Computed values

When an O atom (bonded to 2 In and 1 Ga; 2.92 Å from the defect) at an O vacancy holding one H (charge -1; as H on metal; the missing O was bonded to 2 Ga and 1 Zn; nearest metals Zn at 1.5 Å, Ga at 1.7 Å, Ga at 2.1 Å, In at 3.3 Å and In at 3.8 Å) in low-density amorphous InGaZnO$_4$ (5.24 g/cm³) is calculated with r2SCAN (remark: not checked against measurements; a learned potential made the glass; metals trap two of the electrons, and in HSE06 such forms are almost never as stable as charge +1; without the cell's charged background, about 0.2 eV higher per unit of positive charge; with the core hole its sign may differ), the initial-state contribution to the O 1s binding energy shift from the average over O atoms in the defect-free film is -0.18 eV and the O 1s BE shift (initial state only, same atom, defective minus pristine) is -0.17 eV.